DFT results

* Al4Ni3Ru3Nb2 in P1, neutral Ru-on-Ni antisite defect (site 2 of 3), 36-atom cell: DFT (r2SCAN) maximum host-atom displacement 0.085 Å
* InCa6O8 in Fm-3m, neutral Ca self-interstitial, 30-atom cell: DFT (r2SCAN) maximum host-atom displacement 0.227 Å
* ZnCdMgSe3 in P63mc, neutral H interstitial, 36-atom cell: DFT (r2SCAN) maximum host-atom displacement 0.316 Å
* InAu6Mg in P-6m2, neutral N interstitial, 24-atom cell: DFT (r2SCAN) maximum host-atom displacement 0.276 Å
* PtRbCsC2 in P3m1, neutral C self-interstitial, 30-atom cell: DFT (r2SCAN) maximum host-atom displacement 1.199 Å
* Mn2ZrHf3 in P4/mmm, neutral Hf self-interstitial, 24-atom cell: DFT-PBEsol maximum host-atom displacement 1.201 Å
* Rb2AgCuBr4Cl2 in I4/mmm, neutral H interstitial, 40-atom cell: DFT (r2SCAN) maximum host-atom displacement 0.953 Å
* α-molybdenum diboride, neutral C interstitial, 24-atom cell: DFT (r2SCAN) maximum host-atom displacement 0.426 Å
* HfCoNi4 in F-43m, neutral He interstitial, 24-atom cell: DFT-PBEsol maximum host-atom displacement 0.459 Å
* TlNa2As in P21/m, neutral H interstitial, 32-atom cell: DFT (r2SCAN) maximum host-atom displacement 0.215 Å
* La4AsTe7 in P-4m2, neutral H interstitial, 24-atom cell: DFT (r2SCAN) maximum host-atom displacement 0.213 Å
* La2NTe in Cccm, neutral N self-interstitial, 32-atom cell: DFT (r2SCAN) maximum host-atom displacement 0.268 Å
* La8P3NTe4 in R-3m, neutral Te interstitial, 32-atom cell: DFT (r2SCAN) maximum host-atom displacement 2.560 Å
* wurtzite zinc(II) sulfide in P63mc, neutral Cu interstitial, 36-atom cell: DFT (r2SCAN) maximum host-atom displacement 0.096 Å
* GaFeCsF6 in P312, neutral O interstitial, 27-atom cell: DFT (r2SCAN) maximum host-atom displacement 2.594 Å
* MnAc2O2Se2 in P-1, neutral Se self-interstitial, 28-atom cell: hybrid DFT (HSE06) maximum host-atom displacement 1.086 Å
* NiNa4TeO6 in P-1, neutral O-site vacancy (site 3 of 6), 48-atom cell: hybrid DFT (HSE06) maximum host-atom displacement 0.377 Å
* SnLa6O12 in R-3, neutral O self-interstitial, 38-atom cell: DFT-PBEsol maximum host-atom displacement 0.232 Å
* IrZrBa in P4/nmm, neutral Zr self-interstitial, 24-atom cell: DFT (r2SCAN) maximum host-atom displacement 0.408 Å
* SiSn in P2/m, neutral Sn self-interstitial, 24-atom cell: DFT-PBEsol maximum host-atom displacement 1.981 Å
* ZnPdMgBa in R3m, neutral Pd self-interstitial, 32-atom cell: DFT (r2SCAN) maximum host-atom displacement 1.036 Å
* Ta3HfC2 in P63/mmc, neutral Ta self-interstitial, 48-atom cell: DFT (r2SCAN) maximum host-atom displacement 0.402 Å
* TaSi2C3 in Cm, neutral Si self-interstitial, 36-atom cell: DFT (r2SCAN) maximum host-atom displacement 1.206 Å
* Pt4La3Ge4 in Immm, neutral La self-interstitial, 33-atom cell: DFT (r2SCAN) maximum host-atom displacement 1.249 Å
* Pt3CaB in P-31m, neutral Ca self-interstitial, 30-atom cell: DFT (r2SCAN) maximum host-atom displacement 1.501 Å
* TiHfN2 in R3m, neutral B interstitial, 28-atom cell: DFT (r2SCAN) maximum host-atom displacement 0.293 Å
* LaPSe in Pnma, neutral P-site vacancy, 24-atom cell: DFT (r2SCAN) maximum host-atom displacement 0.216 Å
* Pd3Ni5Ge4 in Pm, neutral C interstitial, 24-atom cell: DFT (r2SCAN) maximum host-atom displacement 0.331 Å
* PtTi2 in I4/mmm, neutral O interstitial, 27-atom cell: DFT (r2SCAN) maximum host-atom displacement 0.213 Å
* Ba2P7Br in P21/m, neutral P self-interstitial, 40-atom cell: DFT (r2SCAN) maximum host-atom displacement 0.328 Å
* Pt4MoHfSi6 in Pm, neutral O interstitial, 24-atom cell: DFT (r2SCAN) maximum host-atom displacement 0.479 Å
* Zr3CN2 in P-6m2, neutral C interstitial, 36-atom cell: DFT (r2SCAN) maximum host-atom displacement 0.643 Å